Relaxed structures from a DFT study of N on O's site near the interface of amorphous HfO2 on amorphous SiO2

They can include metastable forms and reference structures, such as a clean host or a free molecule. Learned potentials proposed many of the starting structures, and made any amorphous part.

A periodic cell (Hf40NO149Si35, charge -3), relaxed in r2SCAN:
225
Lattice="11 0 0 0 11 0 0 0 24.3671" pbc="T T T"
Si 8.004 2.334 0.123
Hf 7.959 7.348 0.175
Hf 3.24 10.743 0.283
O 0.764 8.623 0.485
O 1.116 3.306 0.56
O 7.065 1.193 0.856
O 9.295 2.775 1.019
Hf 4.26 7.553 0.954
Hf 10.496 4.669 1.134
O 6.176 8.01 1.212
O 1.487 0.269 1.314
Hf 10.781 10.208 1.286
O 8.607 5.768 1.373
O 9.005 8.681 1.434
Hf 7.366 10.124 1.553
O 3.517 9.32 1.821
O 3.929 0.873 1.872
O 9.133 0.182 2.004
Hf 2.237 2.177 2.079
O 0.481 6.008 2.175
O 4.233 3.321 2.412
O 3.347 6.679 2.49
Hf 5.67 1.921 2.679
O 7.389 2.969 2.905
O 5.842 10.811 2.881
O 0.277 1.835 3.016
O 0.179 9.143 3.017
Hf 9.286 1.974 3.129
O 9.774 4.158 3.197
Hf 7.826 4.963 3.155
O 1.913 3.816 3.316
Hf 1.539 7.502 3.338
O 7.598 9.238 3.372
O 5.888 5.445 3.478
Hf 3.631 10.47 3.534
Hf 3.902 4.976 3.604
Hf 9.373 8.33 3.594
O 2.536 1.103 3.928
Hf 0.483 5.059 4.235
O 8.229 6.684 4.209
O 8.223 0.638 4.363
O 2.765 8.83 4.469
O 5.435 1.715 4.633
O 10.826 7.122 4.564
O 2.312 6.103 4.774
Hf 6.649 10.235 4.862
Hf 1.079 2.116 5.01
O 9.919 2.36 5.239
O 4.659 10.279 5.213
O 3.982 3.945 5.331
O 7.577 4.443 5.368
O 6.167 8.307 5.4
O 9.289 9.057 5.487
Hf 6.634 6.347 5.606
O 0.296 0.26 5.694
O 4.624 6.364 5.674
O 1.398 3.887 5.862
Hf 9.215 0.422 6.118
O 10.18 5.271 6.098
Hf 4.147 8.418 6.102
Hf 4.51 2.268 6.348
Hf 9.896 7.251 6.478
O 2.513 1.678 6.617
Hf 8.984 3.718 6.563
Hf 2.805 5.229 6.567
O 7.302 10.743 6.709
O 7.995 6.743 7.102
O 0.623 8.119 7.109
O 8.425 1.889 7.245
Hf 0.878 10.157 7.221
O 2.825 9.811 7.31
O 4.929 0.648 7.548
O 3.274 7.08 7.538
O 5.997 2.952 7.625
O 9.854 10.399 7.789
O 5.103 8.864 7.859
O 3.517 3.723 7.973
O 1.327 5.551 7.994
O 0.076 3.068 8.065
Hf 6.803 1.049 8.267
O 5.86 5.784 8.325
Hf 1.921 2.319 8.456
O 8.834 4.327 8.54
O 0.983 0.517 8.709
O 9.95 6.689 8.845
Hf 1.716 7.463 8.79
Hf 4.033 10.409 8.923
Hf 10.877 4.692 9.172
Hf 7.877 6.114 9.216
Hf 5.166 4.069 9.268
Hf 4.901 7.437 9.251
O 3.377 1.338 9.543
O 6.906 7.808 9.616
O 0.465 9.023 9.553
O 6.101 10.534 9.607
O 8.479 1.139 9.704
O 3.184 8.602 9.654
Hf 10.187 10.861 9.744
O 3.746 5.9 9.979
O 6.014 2.232 10.093
O 1.47 3.609 10.292
O 6.926 4.613 10.309
O 1.035 6.256 10.414
Hf 8.055 2.937 10.614
O 9.111 9.362 10.644
Hf 10.383 7.678 10.746
O 9.919 3.714 10.889
Hf 7.09 9.39 10.921
O 4.048 3.713 11.065
O 10.905 0.933 11.208
N 8.775 6.542 11.295
O 5.127 8.364 11.253
O 3.959 10.653 11.326
Hf 4.283 1.723 11.387
Hf 2.621 5.134 11.429
Hf 0.366 2.679 11.856
Si 4.201 9.319 12.192
O 7.319 10.842 12.238
O 2.442 1.936 12.354
O 0.403 7.685 12.424
O 7.929 2.401 12.476
O 7.214 8.095 12.811
Si 8.318 6.834 12.866
O 2.867 8.747 12.922
O 5.479 1.596 12.963
O 1.055 4.415 13.006
O 3.516 5.959 13.045
Si 7.034 1.18 13.075
O 5.198 9.633 13.479
Si 1.886 1.477 13.827
O 0.387 2.036 13.797
O 7.676 5.637 13.785
O 9.379 7.523 13.932
Si 10.996 7.507 13.953
O 1.921 10.901 13.992
Si 6.262 8.579 14.073
Si 2.167 9.357 14.258
O 9.711 4.186 14.415
Si 4.374 6.024 14.391
Si 0.309 4.585 14.471
O 5.491 7.226 14.494
O 7.482 0.905 14.618
O 5.044 4.55 14.609
O 0.459 6.176 14.732
O 0.762 8.712 14.718
O 2.87 2.132 14.915
Si 8.355 4.838 15.024
O 7.236 9.301 15.163
O 3.196 9.21 15.495
O 7.255 3.822 15.693
Si 7.823 10.754 15.669
O 3.554 6.276 15.796
Si 5.645 3.841 15.937
O 0.825 3.938 15.875
O 9.401 10.849 16.102
O 5.057 2.354 16.255
O 8.806 5.811 16.261
Si 3.498 1.929 16.378
O 0.451 1.422 16.762
O 3.205 0.445 16.918
Si 3.421 9.857 16.94
O 7.108 0.064 17.078
Si 1.029 2.924 17.108
O 5.093 4.699 17.224
Si 4.281 6.115 17.235
Si 10.154 0.614 17.327
O 2.629 2.869 17.382
O 4.946 9.695 17.356
O 5.465 7.176 17.534
Si 8.951 5.763 17.864
O 2.512 9.056 18.005
O 9.267 1.742 18.109
Si 6.23 10.232 18.114
O 8.855 4.25 18.391
O 3.175 6.434 18.38
O 10.285 6.516 18.38
O 0.298 3.364 18.494
O 10.545 10.552 18.493
O 7.748 6.478 18.605
O 6.964 8.924 18.72
Si 6.474 7.386 18.774
Si 9.759 3.052 18.936
Si 2.657 7.833 19.06
O 5.937 0.217 19.349
O 1.237 7.552 19.702
Si 10.68 7.205 19.797
Si 9.957 10.206 19.975
O 9.89 8.597 20.079
O 8.476 10.817 20.149
O 5.836 6.956 20.19
O 3.667 8.346 20.23
Si 7.038 0.458 20.509
O 9.599 2.904 20.549
O 7.17 2.046 20.695
O 10.383 6.189 21.023
O 10.91 10.877 21.102
Si 4.678 7.497 21.186
Si 8.302 2.837 21.54
O 3.813 6.267 21.77
O 6.477 10.804 21.84
O 7.716 4.294 21.901
O 5.407 8.44 22.282
O 0.93 7.53 22.513
Si 0.387 0.276 22.604
O 0.926 1.827 22.602
O 5.143 4.207 22.625
Si 10.556 6.594 22.608
O 2.528 4.069 22.764
O 8.537 2.044 22.948
Si 3.808 5.091 22.912
O 1.7 10.243 22.925
Si 6.1 9.748 22.971
Si 6.642 4.602 23.098
O 9.31 7.465 23.104
Si 1.869 2.792 23.542
O 6.74 6.129 23.518
Si 1.573 8.623 23.485
O 10.701 5.338 23.61
O 3.147 8.516 23.831
O 10.361 10.914 23.758
O 7.407 9.39 23.862
O 5.08 10.457 23.983
O 2.994 1.817 24.175
O 7.009 3.623 24.349
O 3.896 5.832 24.33

A periodic cell (Hf40NO149Si35, charge -2, net moment 1 μB), relaxed in r2SCAN:
225
Lattice="11 0 0 0 11 0 0 0 24.3671" pbc="T T T"
O 7.012 3.642 0.017
Si 8.01 2.355 0.142
Hf 7.971 7.353 0.178
Hf 3.232 10.744 0.275
O 0.747 8.62 0.484
O 1.121 3.305 0.577
O 7.069 1.215 0.882
O 9.303 2.805 1.038
Hf 4.267 7.578 0.952
Hf 10.523 4.676 1.168
O 6.183 8.026 1.226
O 1.488 0.257 1.307
Hf 10.766 10.22 1.275
O 8.639 5.803 1.437
O 9.014 8.688 1.445
Hf 7.34 10.118 1.546
O 3.933 0.87 1.87
O 3.435 9.304 1.857
O 9.117 0.175 2.005
Hf 2.221 2.152 2.091
O 0.577 5.934 2.3
O 4.223 3.327 2.402
O 3.363 6.711 2.507
Hf 5.67 1.933 2.672
O 7.39 2.979 2.941
O 5.839 10.807 2.892
O 0.254 1.786 3.006
O 0.191 9.098 3.001
Hf 9.277 1.959 3.136
O 9.786 4.162 3.206
Hf 7.808 4.971 3.197
Hf 1.585 7.59 3.342
O 1.889 3.742 3.362
O 7.583 9.207 3.364
O 5.879 5.441 3.495
Hf 3.667 10.495 3.523
Hf 3.882 4.97 3.594
Hf 9.348 8.288 3.573
O 2.521 1.065 3.923
Hf 0.426 4.963 4.348
O 8.233 6.671 4.275
O 8.212 0.618 4.364
O 10.864 7.098 4.535
O 2.742 8.827 4.474
O 5.39 1.712 4.615
O 2.215 6.054 4.685
Hf 6.661 10.201 4.871
Hf 1.079 2.123 4.998
O 9.893 2.36 5.249
O 4.669 10.26 5.214
O 3.995 3.96 5.328
O 7.565 4.447 5.4
O 6.17 8.277 5.439
O 9.293 9.036 5.451
O 4.549 6.382 5.635
O 0.277 0.256 5.679
Hf 6.591 6.319 5.691
O 1.411 3.936 5.886
Hf 9.205 0.427 6.12
O 10.169 5.268 6.094
Hf 4.147 8.441 6.133
Hf 4.499 2.262 6.347
Hf 9.884 7.262 6.468
O 2.502 1.698 6.615
Hf 8.969 3.701 6.602
Hf 2.849 5.238 6.592
O 7.298 10.733 6.711
O 8.005 6.77 7.119
O 0.607 8.13 7.089
Hf 0.866 10.17 7.211
O 8.404 1.884 7.254
O 2.815 9.815 7.314
O 4.915 0.642 7.545
O 3.26 7.093 7.533
O 5.98 2.953 7.616
O 9.843 10.389 7.777
O 5.098 8.87 7.869
O 0.053 3.092 8.039
O 3.503 3.75 7.952
O 1.329 5.565 7.98
O 5.854 5.799 8.239
Hf 6.781 1.047 8.278
Hf 1.897 2.325 8.457
O 8.822 4.338 8.552
O 0.954 0.537 8.691
O 9.96 6.694 8.843
Hf 1.692 7.479 8.778
Hf 4.021 10.413 8.941
Hf 10.877 4.704 9.177
Hf 7.887 6.138 9.222
Hf 5.162 4.083 9.268
Hf 4.891 7.435 9.26
O 3.364 1.347 9.528
O 0.457 9.035 9.546
O 6.89 7.809 9.619
O 6.084 10.54 9.615
O 8.468 1.153 9.704
O 3.174 8.591 9.651
Hf 10.165 10.87 9.739
O 3.783 5.872 9.969
O 6.006 2.248 10.079
O 1.457 3.611 10.276
O 6.903 4.643 10.288
O 1.047 6.267 10.408
Hf 8.041 2.956 10.608
O 9.1 9.364 10.638
Hf 10.386 7.692 10.758
O 9.912 3.718 10.88
Hf 7.082 9.393 10.937
O 4.035 3.707 11.057
O 10.905 0.933 11.191
O 5.114 8.367 11.249
N 8.774 6.556 11.294
O 3.932 10.648 11.309
Hf 4.262 1.723 11.389
Hf 2.619 5.133 11.431
Hf 0.353 2.677 11.859
Si 4.188 9.323 12.191
O 7.325 10.862 12.222
O 2.427 1.934 12.35
O 0.406 7.689 12.428
O 7.914 2.422 12.465
O 7.215 8.113 12.812
O 5.47 1.598 12.946
Si 8.316 6.846 12.872
O 2.87 8.743 12.938
O 1.049 4.41 13.002
O 3.504 5.96 13.034
Si 7.029 1.193 13.067
O 5.2 9.655 13.458
Si 1.874 1.473 13.828
O 0.37 2.02 13.787
O 7.669 5.654 13.788
O 9.382 7.534 13.93
Si 0 7.511 13.96
O 1.931 10.899 13.994
Si 6.249 8.593 14.07
Si 2.175 9.357 14.278
O 9.698 4.197 14.4
Si 4.362 6.032 14.384
Si 0.298 4.585 14.47
O 5.473 7.239 14.468
O 7.475 0.916 14.606
O 5.036 4.561 14.6
O 0.46 6.174 14.729
O 0.767 8.712 14.728
O 2.849 2.145 14.911
Si 8.346 4.846 15.026
O 7.204 9.315 15.171
O 3.202 9.215 15.517
O 7.242 3.83 15.685
Si 7.776 10.775 15.68
O 3.549 6.291 15.789
O 0.796 3.922 15.872
Si 5.631 3.852 15.933
O 9.342 10.85 16.145
O 5.037 2.368 16.245
O 8.802 5.808 16.27
Si 3.48 1.941 16.375
O 0.413 1.41 16.783
O 3.199 0.454 16.91
Si 3.389 9.865 16.97
O 7.005 0.11 17.055
Si 1 2.914 17.112
O 5.077 4.708 17.218
Si 4.289 6.137 17.225
Si 10.118 0.605 17.36
O 2.601 2.867 17.381
O 5.498 7.177 17.495
O 4.887 9.675 17.464
Si 8.94 5.753 17.875
O 2.446 9.077 18.018
Si 6.208 10.243 18.13
O 9.238 1.726 18.159
O 8.829 4.238 18.395
O 3.2 6.478 18.378
O 10.277 6.492 18.402
O 0.273 3.363 18.499
O 10.499 10.531 18.518
O 7.747 6.474 18.628
Si 6.488 7.412 18.746
O 7.009 8.94 18.659
Si 9.74 3.052 18.953
Si 2.638 7.853 19.068
O 5.941 0.194 19.396
O 1.234 7.518 19.716
Si 10.676 7.181 19.815
Si 9.937 10.183 20.007
O 9.894 8.574 20.118
O 5.825 7.029 20.167
O 8.455 10.776 20.24
O 3.63 8.376 20.253
Si 7.025 0.452 20.563
O 9.594 2.923 20.571
O 7.173 2.042 20.721
O 10.391 6.165 21.052
O 10.906 10.875 21.113
Si 4.667 7.528 21.178
Si 8.299 2.846 21.558
O 3.832 6.278 21.771
O 7.706 4.3 21.926
O 6.421 10.855 21.913
O 5.394 8.455 22.299
O 0.944 7.525 22.522
Si 0.38 0.289 22.604
O 0.915 1.841 22.614
Si 10.567 6.597 22.623
O 5.135 4.214 22.666
O 2.524 4.088 22.788
Si 3.804 5.113 22.921
O 1.693 10.256 22.936
O 8.541 2.06 22.974
Si 6.1 9.742 23.007
Si 6.637 4.608 23.124
O 9.32 7.467 23.115
Si 1.871 2.798 23.547
Si 1.566 8.633 23.488
O 6.741 6.134 23.552
O 10.711 5.37 23.674
O 3.142 8.549 23.843
O 10.358 10.926 23.767
O 7.435 9.378 23.856
O 5.126 10.39 24.116
O 2.993 1.803 24.162
O 3.883 5.868 24.337

A periodic cell (Hf40NO149Si35, charge +1), relaxed in r2SCAN:
225
Lattice="11 0 0 0 11 0 0 0 24.3671" pbc="T T T"
Si 8.037 2.336 0.148
O 7.036 3.634 0.089
Hf 8.033 7.338 0.118
Hf 3.245 10.689 0.26
O 0.768 8.58 0.453
O 1.167 3.252 0.57
O 7.091 1.184 0.885
Hf 4.341 7.564 0.921
O 9.35 2.786 1.038
Hf 10.616 4.664 1.112
Hf 10.789 10.181 1.224
O 1.527 0.212 1.319
O 8.731 5.727 1.313
O 6.257 8.023 1.273
O 9.059 8.65 1.435
Hf 7.345 10.057 1.51
O 3.966 0.803 1.863
O 3.378 9.215 1.916
O 9.154 0.147 1.987
Hf 2.254 2.1 2.048
O 0.61 5.946 2.32
O 4.235 3.267 2.353
O 3.443 6.675 2.49
Hf 5.712 1.884 2.598
O 7.438 2.916 2.908
O 5.877 10.771 2.893
O 0.329 1.738 3.036
Hf 7.841 4.902 2.993
O 0.257 9.085 2.981
Hf 9.346 1.91 3.079
O 9.835 4.163 3.198
O 1.888 3.708 3.344
Hf 1.72 7.648 3.285
O 5.898 5.412 3.448
O 7.687 9.244 3.374
Hf 3.853 4.894 3.515
Hf 9.424 8.27 3.534
Hf 3.736 10.451 3.525
O 2.628 1.058 3.945
O 8.268 6.631 4.031
Hf 0.39 5.06 4.328
O 8.312 0.625 4.386
O 2.813 8.789 4.544
O 5.48 1.699 4.581
O 2.247 6.029 4.627
O 10.966 7.116 4.562
Hf 6.737 10.226 4.849
Hf 1.196 2.061 4.997
O 10.043 2.402 5.199
O 4.743 10.256 5.224
O 3.991 3.946 5.304
O 7.578 4.422 5.264
Hf 6.599 6.323 5.356
O 6.223 8.294 5.39
O 9.339 8.963 5.475
O 0.388 0.239 5.66
O 4.608 6.367 5.7
O 1.334 3.937 5.782
O 10.146 5.307 6.032
Hf 9.319 0.416 6.116
Hf 4.255 8.444 6.194
Hf 4.571 2.237 6.272
Hf 8.966 3.69 6.436
Hf 9.921 7.288 6.518
O 2.563 1.718 6.606
Hf 2.861 5.249 6.56
O 7.417 10.688 6.718
O 7.892 6.661 6.996
O 8.48 1.881 7.194
O 0.659 8.133 7.17
O 2.992 9.855 7.25
Hf 1.034 10.144 7.171
O 5.012 0.636 7.522
O 6.049 2.931 7.571
O 3.268 7.08 7.574
O 9.997 10.394 7.762
O 3.526 3.8 7.945
O 1.287 5.555 7.918
O 0.133 2.987 8.031
O 5.215 8.755 8.007
Hf 6.894 0.996 8.229
O 8.886 4.341 8.378
Hf 1.96 2.308 8.495
O 5.726 5.852 8.584
O 1.162 0.427 8.718
O 9.819 6.737 8.792
Hf 1.701 7.377 8.889
Hf 4.102 10.474 8.945
Hf 7.811 5.981 8.95
Hf 10.86 4.636 9.1
Hf 5.234 3.902 9.228
Hf 4.695 7.44 9.403
O 3.513 1.449 9.521
O 3.103 8.754 9.599
O 6.2 10.485 9.583
O 8.521 1.081 9.675
O 0.436 8.946 9.668
Hf 10.268 10.817 9.727
O 6.046 2.169 10.111
O 3.251 6.219 10.059
O 7.035 4.481 10.151
O 1.44 3.587 10.276
O 0.766 6.143 10.386
O 7.401 7.409 10.435
Hf 8.059 2.816 10.673
Hf 10.315 7.662 10.724
O 9.103 9.414 10.68
O 9.86 3.75 10.828
O 4.058 3.848 10.972
O 10.929 0.987 11.121
Hf 7.125 9.531 11.056
O 5.128 8.457 11.201
N 8.449 6.749 11.31
O 3.988 10.74 11.28
Hf 4.226 1.823 11.45
Hf 2.489 5.124 11.518
Hf 0.296 2.716 11.868
Si 4.166 9.401 12.167
O 7.318 10.96 12.307
O 2.402 2.055 12.356
O 0.315 7.511 12.394
O 7.929 2.463 12.566
O 2.836 8.778 12.846
O 7.099 8.238 12.935
O 5.45 1.704 12.976
O 0.968 4.45 13.013
Si 8.133 6.971 13.025
O 3.427 5.957 13.075
Si 6.994 1.282 13.185
O 5.122 9.749 13.46
Si 1.844 1.519 13.831
O 0.322 2.01 13.759
O 7.582 5.708 13.852
O 9.331 7.598 13.914
O 1.97 10.941 13.887
Si 10.955 7.511 13.953
Si 6.101 8.693 14.19
Si 2.158 9.398 14.212
O 9.625 4.226 14.337
Si 4.271 6.055 14.444
Si 0.218 4.614 14.499
O 5.337 7.317 14.504
O 4.998 4.61 14.634
O 0.726 8.768 14.596
O 7.372 0.978 14.715
O 0.382 6.203 14.772
O 2.8 2.198 14.911
Si 8.296 4.838 15.053
O 7.074 9.399 15.27
O 3.152 9.233 15.468
O 7.187 3.835 15.7
O 3.446 6.284 15.835
Si 7.722 10.836 15.784
O 0.707 3.914 15.868
Si 5.575 3.881 15.972
O 9.309 10.887 16.141
O 4.975 2.395 16.26
O 8.826 5.776 16.264
Si 3.417 1.967 16.386
O 0.37 1.421 16.814
O 3.096 0.469 16.864
Si 3.371 9.89 16.927
Si 0.94 2.932 17.135
O 7.047 0.18 17.197
O 5.037 4.747 17.251
Si 4.183 6.138 17.282
O 4.903 9.803 17.335
Si 10.066 0.627 17.388
O 2.544 2.902 17.382
O 5.326 7.251 17.556
Si 8.898 5.773 17.88
O 2.5 9.063 17.994
O 9.195 1.766 18.168
Si 6.151 10.297 18.183
O 3.079 6.432 18.431
O 10.221 6.535 18.398
O 0.218 3.411 18.506
O 8.768 4.283 18.462
O 7.654 6.525 18.491
O 10.395 10.529 18.537
Si 6.401 7.435 18.749
O 6.896 8.968 18.716
Si 9.693 3.084 18.973
Si 2.603 7.861 19.08
O 5.842 0.207 19.471
O 1.162 7.66 19.701
Si 10.631 7.223 19.803
Si 9.848 10.179 20.03
O 5.824 6.989 20.191
O 9.786 8.569 20.151
O 3.617 8.344 20.267
O 8.377 10.789 20.309
Si 6.944 0.471 20.624
O 9.565 2.917 20.59
O 7.115 2.061 20.779
O 10.429 6.152 21.016
O 10.87 10.847 21.11
Si 4.661 7.498 21.184
Si 8.28 2.843 21.578
O 3.84 6.25 21.796
O 7.729 4.304 21.996
O 6.334 10.889 21.992
O 5.386 8.43 22.318
O 1.02 7.48 22.493
Si 0.393 0.266 22.572
O 0.947 1.81 22.59
Si 10.648 6.552 22.578
O 5.155 4.183 22.723
O 2.556 4.052 22.8
Si 3.824 5.088 22.938
O 1.709 10.229 22.922
O 8.542 2.043 22.988
Si 6.104 9.704 23.028
O 9.401 7.406 23.105
Si 6.648 4.593 23.177
Si 1.909 2.749 23.519
Si 1.597 8.604 23.459
O 10.823 5.33 23.639
O 6.723 6.125 23.616
O 7.484 9.333 23.816
O 10.388 10.925 23.762
O 3.171 8.553 23.855
O 3.016 1.741 24.159
O 5.192 10.255 24.262
O 3.894 5.854 24.356

A periodic cell (Hf40NO149Si35, charge +2, net moment 1 μB), relaxed in r2SCAN:
225
Lattice="11 0 0 0 11 0 0 0 24.3671" pbc="T T T"
O 7.039 3.675 0.111
Hf 8.062 7.351 0.088
Si 8.002 2.351 0.184
Hf 3.277 10.736 0.217
O 0.781 8.651 0.441
O 1.22 3.254 0.551
O 7.036 1.22 0.92
Hf 4.363 7.607 0.882
O 9.337 2.792 1.048
Hf 10.648 4.635 1.103
Hf 10.803 10.267 1.22
O 1.578 0.245 1.266
O 8.769 5.755 1.319
O 6.286 8.006 1.251
O 9.06 8.687 1.388
Hf 7.292 10.062 1.472
O 3.967 0.847 1.849
O 9.101 0.145 1.949
O 3.358 9.224 1.894
Hf 2.24 2.104 2.053
O 0.651 5.92 2.285
O 4.209 3.325 2.44
O 3.469 6.686 2.449
Hf 5.688 1.917 2.618
O 7.418 2.958 2.918
O 0.259 9.112 2.934
O 5.833 10.771 2.885
O 0.278 1.603 2.984
Hf 7.903 4.922 2.986
Hf 9.316 1.891 3.062
O 9.843 4.154 3.191
Hf 1.711 7.654 3.196
O 7.637 9.233 3.327
O 1.721 3.598 3.394
Hf 9.4 8.308 3.419
O 5.963 5.455 3.451
Hf 3.714 10.45 3.491
Hf 3.964 5.009 3.581
O 2.61 1.048 3.937
O 8.312 6.654 4.067
Hf 0.41 5.035 4.301
O 8.262 0.621 4.353
O 10.953 7.133 4.46
O 2.778 8.772 4.5
O 5.477 1.675 4.593
O 2.232 6.013 4.586
Hf 6.687 10.216 4.814
Hf 1.167 2.041 4.971
O 10.039 2.369 5.168
O 4.688 10.24 5.213
O 3.942 3.907 5.307
O 7.61 4.439 5.316
Hf 6.616 6.317 5.356
O 6.189 8.276 5.355
O 9.366 9.064 5.351
O 4.576 6.323 5.529
O 0.357 0.206 5.673
O 1.307 3.923 5.822
O 10.187 5.315 6.007
Hf 9.279 0.374 6.065
Hf 4.202 8.401 6.11
Hf 4.521 2.198 6.252
Hf 9.927 7.333 6.283
Hf 9.022 3.671 6.444
Hf 2.811 5.197 6.542
O 2.503 1.683 6.602
O 7.372 10.673 6.678
O 8.003 6.755 6.919
O 8.449 1.861 7.146
O 0.542 8.062 7.219
Hf 0.926 10.101 7.198
O 2.877 9.778 7.313
O 3.195 7.061 7.407
O 4.973 0.598 7.498
O 5.989 2.902 7.54
O 9.897 10.341 7.764
O 3.468 3.754 7.94
O 5.157 8.737 7.909
O 0.061 3.021 8.059
O 1.296 5.533 8.054
Hf 6.856 0.996 8.179
O 5.703 5.778 8.27
O 8.847 4.319 8.374
Hf 1.905 2.294 8.461
O 1.005 0.459 8.691
Hf 7.704 6.006 8.797
Hf 1.85 7.382 8.871
Hf 4.082 10.419 8.902
Hf 5.178 3.936 9.165
Hf 10.83 4.635 9.165
O 9.71 6.59 9.151
Hf 4.944 7.428 9.381
O 3.418 1.37 9.483
O 6.183 10.46 9.543
O 8.495 1.13 9.64
O 0.53 8.955 9.65
O 3.263 8.641 9.666
Hf 10.174 10.898 9.704
O 7.034 7.561 9.874
O 6.022 2.192 10.04
O 3.476 6.103 9.956
O 6.956 4.591 10.153
O 1.4 3.62 10.297
Hf 8.003 2.893 10.603
O 0.937 6.331 10.566
Hf 10.371 7.718 10.606
O 9.111 9.342 10.637
O 4.051 3.773 10.933
O 9.826 3.798 10.876
Hf 7.086 9.414 10.941
O 10.884 1.003 11.128
O 3.974 10.68 11.233
O 5.201 8.394 11.314
Hf 4.205 1.77 11.383
Hf 2.575 5.115 11.444
Hf 0.273 2.729 11.886
Si 4.18 9.369 12.143
O 7.286 10.86 12.226
O 2.395 2.032 12.33
N 9.418 6.921 12.448
O 7.891 2.401 12.463
O 10.65 7.456 12.77
O 2.841 8.745 12.839
O 5.431 1.632 12.898
O 0.973 4.456 13.033
O 3.466 5.907 13.037
Si 6.975 1.197 13.08
O 7.277 8.218 13.152
O 5.106 9.765 13.45
Si 1.868 1.519 13.817
O 0.336 1.986 13.762
Si 8.317 7.181 13.826
O 2.027 10.935 13.9
Si 6.05 8.721 14.219
Si 2.301 9.413 14.234
O 9.623 4.173 14.287
O 7.671 5.843 14.365
Si 4.295 6.017 14.413
O 5.301 7.323 14.448
Si 0.229 4.529 14.508
Si 10.903 7.554 14.516
O 7.355 0.941 14.626
O 5.078 4.605 14.634
O 0.886 8.759 14.672
O 2.796 2.229 14.901
O 0.411 6.125 14.895
O 9.36 7.853 14.877
Si 8.393 4.655 15.253
O 6.935 9.435 15.369
O 3.297 9.233 15.476
O 7.195 3.714 15.797
O 3.426 6.236 15.778
Si 7.621 10.892 15.803
O 0.692 3.828 15.869
Si 5.573 3.861 16.001
O 9.197 10.928 16.208
O 4.927 2.4 16.293
Si 3.37 1.97 16.391
O 9.174 5.292 16.499
O 3.024 0.458 16.806
O 0.294 1.403 16.891
Si 3.348 9.899 16.961
O 6.898 0.313 17.172
Si 0.886 2.905 17.183
O 5.036 4.774 17.247
Si 4.148 6.144 17.241
O 2.491 2.868 17.416
Si 9.963 0.654 17.459
O 5.233 7.321 17.488
O 4.812 9.856 17.537
O 2.406 9.026 17.927
Si 8.914 5.692 18.04
O 7.566 6.514 18.108
O 9.126 1.831 18.231
Si 6.148 10.351 18.215
O 3.026 6.415 18.375
O 0.151 3.455 18.52
O 10.154 6.598 18.502
Si 6.41 7.48 18.591
O 6.971 8.998 18.558
O 10.274 10.534 18.584
O 8.712 4.354 18.905
Si 2.592 7.851 19.042
Si 9.677 3.085 19.114
O 5.876 0.184 19.552
O 1.18 7.669 19.732
Si 10.651 7.249 19.889
O 5.924 7.055 20.078
Si 9.828 10.19 20.11
O 3.67 8.338 20.163
O 9.816 8.585 20.271
O 8.354 10.752 20.452
Si 6.945 0.495 20.713
O 9.657 2.788 20.715
O 7.152 2.084 20.795
O 10.48 6.138 21.061
Si 4.736 7.519 21.082
O 10.895 10.901 21.107
Si 8.321 2.813 21.639
O 3.94 6.255 21.696
O 7.814 4.294 22.033
O 6.278 10.987 22.086
O 5.417 8.473 22.227
O 1.079 7.478 22.518
Si 0.43 0.322 22.562
O 0.994 1.858 22.567
Si 10.71 6.55 22.614
O 5.205 4.199 22.691
O 2.604 4.097 22.773
Si 3.883 5.126 22.874
O 1.733 10.269 22.896
O 8.502 1.997 23.044
Si 6.113 9.707 23.021
O 9.471 7.418 23.127
Si 6.689 4.61 23.168
Si 1.975 2.783 23.487
Si 1.618 8.649 23.451
O 6.766 6.151 23.562
O 10.869 5.315 23.653
O 3.197 8.609 23.822
O 7.508 9.33 23.769
O 10.425 10.996 23.756
O 3.089 1.761 24.089
O 3.941 5.925 24.276
O 5.241 10.178 24.329
